DFT results

a-InGaZnO (In:Ga:Zn = 2:1:1), In atom (bonded to 5 O; 2.59 Å from the defect) at an O vacancy (charge 0; the missing O was bonded to 3 In and 1 Zn; nearest metals Zn at 1.7 Å, In at 1.8 Å, In at 2.2 Å, In at 2.6 Å and Zn at 3.5 Å) by HSE06 on r2SCAN geometries (remark: such values missed their lab check, which had only other elements; a learned potential made the glass) → nuclear quadrupole interaction constant C_Q(¹¹⁵In) 414 MHz
a-InGaZnO (In:Ga:Zn = 3:1:2), In atom (bonded to 6 O at 2.13 to 2.28 Å), melt-quench model no. 7, without defects by r2SCAN with semicore states (remark: such values missed their lab check, which had only other elements; a learned potential made the glass) → nuclear quadrupole interaction constant C_Q(¹¹⁵In) 79 MHz
amorphous In-Ga-Zn oxide (In:Ga:Zn = 2:1:2), In atom (bonded to 6 O and 1 H; to 6 O without the defect; 1.94 Å from the defect) at interstitial H (charge -1; as H on metal; nearest metals Ga at 1.7 Å, In at 1.9 Å, In at 3.0 Å, Ga at 3.0 Å and In at 3.2 Å) by LAK on r2SCAN geometries (remark: such values missed their lab check, which had only other elements; a learned potential made the glass; usually not the lowest form at this charge) → nuclear quadrupole interaction constant C_Q(¹¹⁵In) 139 MHz
amorphous InGaZnO4, In atom (bonded to 5 O; 3.24 Å from the defect) at an O vacancy holding one H (charge +1; as H on metal; the missing O was bonded to 2 Ga and 1 Zn; nearest metals Ga at 1.8 Å, Zn at 2.0 Å, Ga at 2.8 Å, In at 2.9 Å and In at 3.4 Å) by LAK on r2SCAN geometries (remark: such values missed their lab check, which had only other elements; a learned potential made the glass; includes a lasting rearrangement of the glass; the sign means little, as η is near 1) → nuclear quadrupole interaction constant C_Q(¹¹⁵In) 224 MHz
amorphous In-Ga-Zn oxide (In:Ga:Zn = 5:1:6), In atom (bonded to 5 O; 3.00 Å from the defect) at an O vacancy (charge +2; the missing O was bonded to 3 In; nearest metals In at 2.3 Å, In at 2.5 Å, In at 3.0 Å, In at 3.2 Å and In at 3.3 Å) by DFT-r2SCAN (remark: such values missed their lab check, which had only other elements; a learned potential made the glass; includes a lasting rearrangement of the glass) → nuclear quadrupole interaction constant C_Q(¹¹⁵In) 198 MHz, EFG tensor asymmetry 0.25
amorphous In-Ga-Zn oxide (In:Ga:Zn = 4:1:1), In atom (bonded to 5 O at 2.04 to 2.16 Å), defect-free, quenched sample 1 by r2SCAN with semicore states (remark: such values missed their lab check, which had only other elements; a learned potential made the glass) → nuclear quadrupole interaction constant C_Q(¹¹⁵In) 170 MHz
non-crystalline In-Ga oxide of metal composition In:Ga = 1:1, In atom (neighbours O at 2.09, 2.09, 2.10, 2.13 and 2.15 Å; nearest metal Ga at 3.20 Å; 2.33 Å from the defect) at an O vacancy (charge +2; the missing O was bonded to 3 In and 1 Ga; nearest metals Ga at 2.0 Å, In at 2.3 Å, In at 2.5 Å, In at 2.7 Å and In at 3.3 Å) by DFT-r2SCAN (remark: such values missed their lab check, which had only other elements; a learned potential made the glass) → nuclear quadrupole interaction constant C_Q(¹¹⁵In) 301 MHz, EFG tensor asymmetry 0.52
non-crystalline In-Zn oxide of metal composition In:Zn = 1:2, In atom (with a share of the trapped electrons; neighbours O at 2.10, 2.30 and 2.33 Å; nearest metal Zn at 2.58 Å; 3.13 Å from the defect) at interstitial H (charge -1; as a hydroxyl; nearest metals Zn at 2.3 Å, Zn at 2.4 Å, Zn at 2.5 Å, In at 2.8 Å and Zn at 3.0 Å) by DFT-r2SCAN (remark: such values missed their lab check, which had only other elements; a learned potential made the glass; metals trap two of the electrons, and in HSE06 such forms are almost never as stable as charge +1) → nuclear quadrupole interaction constant C_Q(¹¹⁵In) -501 MHz, EFG tensor asymmetry 0.36
In₂O₃ in the amorphous phase, In atom (bonded to 5 O; 3.79 Å from the defect) at an O vacancy holding two H (charge 0; as two H on metals; the missing O was bonded to 4 In; nearest metals In at 2.1 Å, In at 2.4 Å, In at 2.7 Å, In at 2.8 Å and In at 3.5 Å) by LAK on r2SCAN geometries (remark: such values missed their lab check, which had only other elements; a learned potential made the glass; includes a lasting rearrangement of the glass) → nuclear quadrupole interaction constant C_Q(¹¹⁵In) 165 MHz
non-crystalline In-Zn oxide of metal composition In:Zn = 2:1, In atom (neighbours O at 2.07, 2.07, 2.20, 2.23, 2.35 and 2.38 Å; nearest metal Zn at 3.21 Å; 2.74 Å from the defect) at interstitial H (charge +1; as a hydroxyl; nearest metals In at 2.6 Å, Zn at 2.6 Å, In at 2.7 Å, In at 3.1 Å and In at 3.2 Å) by HSE06 on r2SCAN geometries (remark: such values missed their lab check, which had only other elements; a learned potential made the glass; includes a lasting rearrangement of the glass) → nuclear quadrupole interaction constant C_Q(¹¹⁵In) -334 MHz, EFG tensor asymmetry 0.61
a-InGaZnO (In:Ga:Zn = 5:1:3), In atom (bonded to 6 O at 2.11 to 2.26 Å), melt-quench model no. 1, without defects by DFT-r2SCAN (remark: such values missed their lab check, which had only other elements; a learned potential made the glass) → nuclear quadrupole interaction constant C_Q(¹¹⁵In) 65 MHz, EFG tensor asymmetry 0.17
non-crystalline In-Zn oxide of metal composition In:Zn = 1:5, In atom (neighbours O at 2.12, 2.17, 2.20 and 2.33 Å; H at 1.73 Å; nearest metal Zn at 3.02 Å; 1.73 Å from the defect) at an O vacancy holding one H (charge -1; as H on metal; the missing O was bonded to 3 In; nearest metals In at 2.1 Å, In at 2.1 Å, In at 2.3 Å, In at 3.5 Å and Zn at 3.5 Å) by LAK on r2SCAN geometries (remark: such values missed their lab check, which had only other elements; a learned potential made the glass; it may ionize in a larger cell; metals trap two of the electrons, and in HSE06 such forms are almost never as stable as charge +1) → nuclear quadrupole interaction constant C_Q(¹¹⁵In) -332 MHz, EFG tensor asymmetry 0.85
a-InGaZnO (In:Ga:Zn = 1:2:1), In atom (bonded to 6 O at 2.14 to 2.36 Å), melt-quench model no. 2, without defects by DFT-r2SCAN (remark: such values missed their lab check, which had only other elements; a learned potential made the glass) → nuclear quadrupole interaction constant C_Q(¹¹⁵In) 248 MHz, EFG tensor asymmetry 0.36
non-crystalline In-Zn oxide of metal composition In:Zn = 5:1, In atom (bonded to 4 O and 1 H; to 6 O without the defect; 1.90 Å from the defect) at interstitial H (charge -1; as H on metal; nearest metals Zn at 1.6 Å, In at 1.9 Å, In at 2.9 Å, Zn at 3.1 Å and In at 3.5 Å) by HSE06 on r2SCAN geometries (remark: such values missed their lab check, which had only other elements; a learned potential made the glass; usually not the lowest form at this charge) → nuclear quadrupole interaction constant C_Q(¹¹⁵In) 372 MHz
a-InGaZnO (In:Ga:Zn = 1:1:2), In atom (bonded to 6 O; 3.78 Å from the defect) at interstitial H (charge +1; as a hydroxyl; nearest metals Zn at 2.3 Å, In at 2.6 Å, In at 2.8 Å, Ga at 2.8 Å and Zn at 3.3 Å) by HSE06 on r2SCAN geometries (remark: such values missed their lab check, which had only other elements; a learned potential made the glass) → nuclear quadrupole interaction constant C_Q(¹¹⁵In) 220 MHz
non-crystalline In-Ga oxide of metal composition In:Ga = 3:1, In atom (bonded to 6 O at 2.06 to 2.30 Å), melt-quench model no. 2, without defects by r2SCAN with semicore states (remark: such values missed their lab check, which had only other elements; a learned potential made the glass) → nuclear quadrupole interaction constant C_Q(¹¹⁵In) 227 MHz